## o-HfO2 [Pca21], La-for-Hf substitution, charge +2, spin 3/2, about C1 symmetry, nucleus: O with 2 Hf at 2.09 to 2.10 Å, 1 O at 2.26 Å and 1 La at 2.44 Å, 4.39 Å from the atom with the most spin
HSE06 results
remark: a lower, rearranged state exists; the ground state is unsure; the defect's images may have set the spin's place; the electron may be partly the host's own
PAW-sphere p spin population of the atom: 0.389 electrons

## N on Si's site with added H near the interface of pseudomorphic Si0.75Ge0.25 on Si(001), 7.9 Å into the Si0.75Ge0.25 from interface 1
HSE06 results
remark: one site in one model; one charge is only metastable; the passivant doesn't stay bonded at the defect; this method missed its lab check
trap energy ET − EV for the +1/0 transition, with respect to the Si0.75Ge0.25 valence band: -0.33 eV
trap energy ET − EV for the 0/-1 transition, with respect to the Si0.75Ge0.25 valence band: 1.22 eV

## rutile GeO2 [P42/mnm], Pt on Ge's site
r2SCAN with HSE06 band edges results
remark: a further charge may be stable
lowest thermodynamically stable charge state: 0.00 e

## HfO2 (Pca2₁) doped with Ti at 6.25% of the cation sublattice, uniform cation-plane-crossing switching path through Pbcm (oxygen crosses), (001) film, ε_biax = +2%, one quasirandom Hf30Ti2O64 cell
r2SCAN+rVV10 results
remark: this method missed its lab check; real films switch at far lower fields
intrinsic coercive field from the maximum slope of the switching path, forward: 16.2 MV/cm
intrinsic coercive field from the maximum slope of the switching path, backward: 16.2 MV/cm

## (101) surface of α-cristobalite SiO2 bearing 2.4 trimethylsiloxy and 2.4 OH groups per square nanometer, C atom (in a molecule with no bond to the surface; bonded to H and 2 N; C-N 1.32 to 1.34 Å) of intact adsorbed 1,2,4-triazole, adsorption density 0.61 nm⁻²
PBEsol ΔSCF on r2SCAN+rVV10 geometries results
remark: not checked against measurements; one of several forms of this termination
core-level C 1s binding-energy shift (relative to C bonded to H and 2 N in gaseous triazole, 1.32 and 1.34 Å from its heavy neighbours): -1.10 eV

## amorphous indium gallium zinc oxide with an atomic ratio of In:Ga:Zn = 1:4:1, O atom (bonded to 1 In, 1 Ga and 2 Zn; to 1 In, 1 Ga and 1 Zn without the defect; 2.27 Å from the defect) at interstitial H (charge -1; as H on metal; nearest metals Ga at 1.7 Å, Ga at 1.8 Å, Ga at 2.6 Å, Zn at 2.7 Å and In at 3.1 Å)
r2SCAN results
remark: such values missed their lab check; a learned potential made the glass; usually not the lowest form at this charge
¹⁷O QCC (C_Q): 3.62 MHz
ηQ: 0.05

## bare Cu(100) slab, C atom (in C2H5; bonded to 2 H and C, and to 2 Cu of the surface) of the adsorbed product of the step ZnEt2 → ZnEt* + Et*, adsorption density 0.99 nm⁻²
r2SCAN on r2SCAN+rVV10 geometries results
remark: the product may have lower forms
Bader charge on C in the ground state: -0.36 e
net Bader charge of the core-ionized carbon atom, core-hole charge included: -1.13 e
screening electrons gained by the adsorbate with the core hole (Bader count, which overstates charge transfer): 0.68

## reaction Ti(CH3)2Cp2* + H* → Ti(CH3)Cp2* + CH4* on Si/Ti-terminated C54-TiSi2(131) (axes a < b < c)
RPBE//rev-vdW-DF2 results
remark: this method puts whole depositions too far uphill; an adsorbate's ring lies on the surface, and has nearly left its metal
energy of reaction with all species adsorbed separately: -1.00 eV

## amorphous In-Ga-Zn oxide (In:Ga:Zn = 5:1:6), Ga atom (bonded to 5 O; 2.82 Å from the defect) at an O vacancy with one H 2.7 Å away (charge -1; as H on metal; the missing O was bonded to 2 In and 2 Zn; the metals nearest to the vacant site are In at 1.7 Å, Zn at 1.9 Å, In at 2.0 Å, Zn at 2.7 Å and Ga at 3.6 Å)
r2SCAN results
remark: such values missed their lab check; a learned potential made the glass; it may ionize in a larger cell; metals trap two of the electrons, and in HSE06 such forms are almost never as stable as charge +1
⁷¹Ga quadrupolar coupling constant C_Q: 10.7 MHz
ηQ: 0.41

## MgZn3Se4 [P-43m], Ti on Mg's site, an ordered alloy
r2SCAN with HSE06 band edges results
remark: this method missed its lab check on levels
zero-phonon energy for hole capture at a centre of charge 0: 1.67 eV
reorganization energy for hole capture by the q = 0 defect: 0.35 eV
mean phonon energy ħω for hole capture at q = 0: 23 meV
Huang–Rhys factor S (lower bound, hole capture, q = 0): 14.8
classical NMP hole-capture barrier (initial charge state 0): 1.27 eV
luminescence band width at room temperature for capture of a hole by the defect with charge 0: 0.33 eV

## elementary step CoCl2* → CoCl* + Cl* on CoSi(100) (Co/Si termination) precovered with 8.5 Cl nm⁻², slab cell with a surface area of 1.17 nm²
optB88-vdW//rev-vdW-DF2 results
remark: the same calculation in rev-vdW-DF2 missed its lab check on clean surfaces' barriers; the barrier may be too high, as the path starts above the reactants' lowest state; the surface itself rearranges; the layer rearranges into a higher form than its reference, and a lower one may exist; only an estimate, as no saddle converged
ΔETS relative to the clean surface (gas-phase reference for both): 3.52 eV

## amorphous Ga2O3, O atom (bonded to 3 Ga; 3.20 Å from the defect) at an O vacancy holding two H (charge +2; as one H on metal and a hydroxyl; the missing O was bonded to 3 Ga; nearest metals Ga at 1.8 Å, Ga at 1.8 Å, Ga at 2.3 Å, Ga at 2.9 Å and Ga at 3.3 Å)
r2SCAN results
remark: such values missed their lab check; a learned potential made the glass
¹⁷O QCC (C_Q): 4.36 MHz
ηQ: 0.85